Simulation summary

Formula; Space group; System; Functional; Remark; Result
Al; Fm-3m, #225; free-standing 5.07 nm thick (111) film, 22 atomic layers, 300 K, current along [10-1]; r²SCAN; not checked against measurements; "ballistic conductance per width (Fermi level shifted by -0.2 eV) 71.8 G₀/nm; ballistic conductance per width (Fermi level shifted by -0.1 eV) 71.8 G₀/nm; ballistic conductance per width (Fermi level shifted by +0.1 eV) 74.5 G₀/nm; ballistic conductance per width (Fermi level shifted by +0.2 eV) 77.1 G₀/nm"
reactant complex of the gas-phase oxidative addition Ir(EtCp) + CH3CH2I → Ir(C2H5)(EtCp)I; -; triplet; ωB97X-D3(BJ); -; "C-I distance (bond that the reaction breaks) 2.14 Å; C-I Mayer bond order (bond that the reaction breaks) 0.97; Ir-C distance (bond that the reaction forms) 3.72 Å; Ir-C Mayer bond order (bond that the reaction forms) 0.03; Ir-I distance (bond that the reaction forms) 2.54 Å; Ir-I Mayer bond order (bond that the reaction forms) 0.72"